First-principles data

SnSe(100) (Pnma) covered by PbI2(0001) (P6_3mc) [4H polytype] by r2SCAN+rVV10 -> work per unit area to separate the interface into two free surfaces 0.235 J/m^2, shortest film–substrate distance 3.82 Å, interface dipole -0.0272 eV
Pt5Se4(001) (P2_1/c) covered by TiC(100) (Fm-3m) by r2SCAN+rVV10 -> work per unit area to separate the interface into two free surfaces 1.09 J/m^2, shortest film–substrate distance 2.10 Å, work function difference (TiC minus Pt5Se4) -0.770 eV